Simulation summary

Formula & Symmetry & Case & Functional & Result \\
\hline
Mn2SnMoO7 & Cm & +2% biaxial strain in the (001) plane & LDA & largest local magnetic moment (spin contribution) 4.215 μ_B; energy difference ΔE with respect to the unstrained lattice 4.590 meV per atom; average in-plane stress (tensile positive) 2.882 GPa \\
ordered Ga0.75Al0.25P0.125As0.875 & P3m1 & - & MACE-MPA-0 (machine-learned potential) & stiffness matrix element C44 27.72 GPa; isotropic Poisson ratio (VRH) 0.298; empirically estimated Vickers hardness 5.097 GPa; longitudinal wave velocity of the polycrystalline aggregate 5.060 km s⁻¹; transverse sound velocity vt of the polycrystalline aggregate 2.715 km s⁻¹; Debye temperature ΘD from the average sound velocity 316.1 K \\